Compound & Symmetry & Case & Theory & Remark & Energy barrier to migration with the cell volume changed hydrostatically by -1.5% [eV] & Energy barrier to migration with the cell volume changed hydrostatically by +1.5% [eV] & Lowest migration barrier over all orientations under -2% biaxial strain in the (001) plane [eV] & Migration energy at -1% strain under uniaxial stress along [100], most favorable orientation [eV] & Migration energy at +1% strain under uniaxial stress along [100], most favorable orientation [eV] \\
\hline
rock-salt tantalum(IV) carbide & No. 225 & V_{Ta}-mediated Au_{Ta} diffusion, path: the lowest for long-range travel & DFT (PBEsol) & a rival form or path lies close; not checked against measurements & 4.157 & 3.910 & 4.252 & 4.068 & 3.987 \\